thermal ALD of IrAl on Al/Ir-terminated IrAl(110) from Ir(acac)(CO)2, then Al(N(CH3)2)3, then H2, doses: 10 Pa for 2 s then 100 Pa for 10 s then 100 Pa for 10 s, with 5 s purges, acac: acetylacetonate by a mean-field microkinetic model on optB88-vdW//rev-vdW-DF2 (worse than guessing on published processes) (remark: this model missed its lab check; growth from the precursor alone may be false; the model has no sink for the precursor's carbon, so any that stays limits growth; self-limited growth, with solid Al2O3 favoured) → net areal density of Al atoms added per cycle at 300 °C 2.7 atoms/nm², net areal density of Ir atoms added per cycle at 300 °C 2.6 atoms/nm², net areal density of Al atoms added per cycle at 400 °C 0.71 atoms/nm², net areal density of Ir atoms added per cycle at 400 °C 0.71 atoms/nm²
thermally activated (plasma-free) ALD of RhAl on RhAl(110) exposing both Al and Rh, half-cycles in the order Rh(CH$_2$CHCH$_2$)(CO)$_2$, Al(CH$_3$)$_3$, doses: 10 Pa for 2 s then 100 Pa for 10 s, with 5 s purges by a mean-field microkinetic model on optB88-vdW//rev-vdW-DF2 (worse than guessing on published processes) (remark: this model missed its lab check; the model has no sink for the precursor's carbon, so any that stays limits growth; no growth of RhAl, with solid C favoured; that may be false, as this functional puts deposition too far uphill; not yet steady) → net areal density of Al atoms added per cycle at 100 °C 0.00 atoms/nm², net areal density of Rh atoms added per cycle at 100 °C 0.010 atoms/nm², net areal density of Al atoms added per cycle at 300 °C 0.0079 atoms/nm², net areal density of Rh atoms added per cycle at 300 °C 0.0077 atoms/nm², net areal density of Al atoms added per cycle at 400 °C 0.017 atoms/nm², net areal density of Rh atoms added per cycle at 400 °C 0.00 atoms/nm²
thermal ALD of RuAl on Al-terminated RuAl(100) from Ru(C6H6)(chd), then AlH(CH3)2, doses: 10 Pa for 2 s then 100 Pa for 10 s, with 5 s purges, chd: 1,3-cyclohexadiene by a mean-field microkinetic model on rev-vdW-DF2 (worse than guessing on published processes) (remark: this model missed its lab check; growth from the precursor alone may be false; the model has no sink for the precursor's carbon, so any that stays limits growth; no growth of RuAl, with solid C favoured; that may be false, as this functional puts deposition too far uphill) → net areal density of Al atoms added per cycle at 100 °C 0.00 atoms/nm², net areal density of Ru atoms added per cycle at 100 °C 0.00 atoms/nm²
thermal ALD of TiAl on Al-terminated γ-TiAl(110) from Ti(N(CH3)2)3Cp, then Al(C2H5)3, doses: 10 Pa for 2 s then 100 Pa for 10 s, with 5 s purges by a mean-field microkinetic model on optB88-vdW//rev-vdW-DF2 (worse than guessing on published processes) (remark: this model missed its lab check; the model has no sink for the precursor's carbon, so any that stays limits growth; no growth of TiAl, with solid TiC favoured; that may be false, as this functional puts deposition too far uphill; not yet steady) → net areal density of Al atoms added per cycle at 200 °C 0.0086 atoms/nm², net areal density of Ti atoms added per cycle at 200 °C 0.00 atoms/nm²
three-pulse thermal ALD process for Al$_3$Ti with TiCl$_4$ first, Al(CH$_3$)$_2$Cl second and H$_2$ third on Al-terminated Al$_3$Ti(110), doses: 10 Pa for 2 s then 100 Pa for 10 s then 100 Pa for 10 s, with 5 s purges by a mean-field microkinetic model on RPBE//rev-vdW-DF2 (worse than guessing on published processes) (remark: this model missed its lab check; saturation is unsure, as dense layers rebuild the surface; etching, with solid C favoured; that may be false, as this functional puts deposition too far uphill; the amount may depend on the film's assumed reach) → net areal density of Al atoms added per cycle at 300 °C -11 atoms/nm², net areal density of Ti atoms added per cycle at 300 °C -3.8 atoms/nm², net areal density of Al atoms added per cycle at 400 °C -11 atoms/nm², net areal density of Ti atoms added per cycle at 400 °C -3.7 atoms/nm²
thermal CoAl ALD (substrate: Al/Co-terminated CoAl(110), pulse sequence: Co(CO)$_3$(NO), Al(N(CH$_3$)$_2$)3, H$_2$), doses: 10 Pa for 2 s then 100 Pa for 10 s then 100 Pa for 10 s, with 5 s purges by a mean-field microkinetic model on rev-vdW-DF2 (worse than guessing on published processes) (remark: this model missed its lab check; growth from the precursor alone may be false; the model has no sink for the precursor's carbon, so any that stays limits growth; saturation is unsure, as dense layers rebuild the surface; self-limited growth, off the film's composition, with solid AlN favoured) → net areal density of Al atoms added per cycle at 200 °C 0.00 atoms/nm², net areal density of Co atoms added per cycle at 200 °C 0.83 atoms/nm²